- ordered Cd$_{0.75}$Hg$_{0.25}$Te (space group No. 221): DFT (LDA) N(E) within ~0.2 eV of E$_{F}$ 0.464 states/eV per atom
- Co1 Ge1 Pt3 Si3 (space group No. 6): WC N(E) within ~0.2 eV of E$_{F}$ 0.294 states/eV per atom
- elpasolite Cs$_{2}$NaSmCl$_{6}$, at 8 GPa: DFT-r2SCAN N(E) within ~0.2 eV of E$_{F}$ 0.803 states/eV per atom, electron spin polarization in an energy window around E$_{F}$ 100 %, maximum local spin moment 4.954 μB
- corundum-type V$_{2}$O$_{3}$ (space group No. 167), +1.12% shear strain between [0001] and [11-20]: DFT-r2SCAN N(E) within ~0.2 eV of E$_{F}$ 0.509 states/eV per atom, electron spin polarization in an energy window around E$_{F}$ 100 %, maximum local spin moment 1.904 μB, ΔE vs. the undeformed cell 0.291 meV per atom, shear stress τ 0.832 GPa; vs lab value: unstrained V2O3 (R-3c): ordered moment = 1.2 μB (for V)
- Co1 Ga1 Ru1 Zr1 (space group No. 216): DFT-PBEsol N(E) within ~0.2 eV of E$_{F}$ 0.148 states/eV per atom, shear modulus (VRH average) 90.36 GPa, Young's modulus (Voigt–Reuss–Hill average) 235.8 GPa, C11 317.5 GPa, C12 143.6 GPa, C44 92.69 GPa
- MgSnB4 (space group P6/mmm): r2SCAN+D3(BJ) N(E) within ~0.2 eV of E$_{F}$ 0.275 states/eV per atom
- As5 B2 Ga2 Sb1 (space group No. 8), on the lattice of Ga2AlB2As5: DFT-PBEsol N(E) within ~0.2 eV of E$_{F}$ 0.157 states/eV per atom
- Co1 Cu4 Pt5 (space group No. 123): DFT-r2SCAN N(E) within ~0.2 eV of E$_{F}$ 0.731 states/eV per atom, electron spin polarization in an energy window around E$_{F}$ -18.93 %, shear modulus (VRH average) 74.58 GPa, Young's modulus (Voigt–Reuss–Hill average) 200.5 GPa, C11 353.0 GPa, C12 133.7 GPa
- Bi1 Li1 (space group No. 166): DFT-PBEsol N(E) within ~0.2 eV of E$_{F}$ 0.377 states/eV per atom, avg. Fermi velocity v$_{F}$ 9.596 10⁵ m/s
- Hf1 Ni3 Si4 (space group No. 6), -4.5% biaxial strain in the (010) plane, other dimensions held: DFT-r2SCAN N(E) within ~0.2 eV of E$_{F}$ 0.369 states/eV per atom, ΔE vs. the undeformed cell 76.61 meV per atom, average in-plane stress (σ$_{xx}$ + σ$_{yy}$)/2 (tensile > 0) -22.13 GPa
- Cu4 Ge1 Si1 Zr3 (space group No. 174): DFT-HSE06 N(E) within ~0.2 eV of E$_{F}$ 0.266 states/eV per atom
- Cu1 Ni3 S4 (space group No. 215): TASK N(E) within ~0.2 eV of E$_{F}$ 0.867 states/eV per atom
- Cr1 Mo2 N5 W2 (space group No. 156), +1.5% uniaxial strain along [0001]: TPSS N(E) within ~0.2 eV of E$_{F}$ 0.684 states/eV per atom
- Ca2 Pt1 Rh3 (space group No. 166), at 7.5 GPa: DFT-r2SCAN N(E) within ~0.2 eV of E$_{F}$ 0.694 states/eV per atom
- Fe1 Ga1 V1 (space group No. 107): DFT (LDA) N(E) within ~0.2 eV of E$_{F}$ 0.602 states/eV per atom, avg. Fermi velocity v$_{F}$ 1.946 10⁵ m/s
- Fe1 Hf1 Si1 (space group No. 129): GAM (remark: doubtful: it relaxed to a cell whose proportions differ from the given one's by over 8%) N(E) within ~0.2 eV of E$_{F}$ 0.981 states/eV per atom, shear modulus (VRH average) 128.3 GPa, Young's modulus (Voigt–Reuss–Hill average) 318.5 GPa, C11 319.4 GPa, C12 155.5 GPa, C13 133.3 GPa